When a C atom (in C7H20NSi, which has no bond to the surface; bonded to 3 H and C; one of 2 alike) of reacted SiMe3(NEt2) (turned into C7H20NSi (with H from the slab, with no bond to the surface)) on amorphous SiO2 with 4.1 OH groups/nm² (at a coverage of 0.69/nm²) is calculated with HSE06 ΔSCF on r2SCAN+rVV10 geometries (remark: not checked against measurements; one small patch, and a learned potential made the glass; the surface is metastable, as it has a lower form; other products may be lower), the core-level C 1s binding-energy shift (relative to C bonded to 3 H and C in gaseous SiMe3(NEt2)) is 0.85 eV.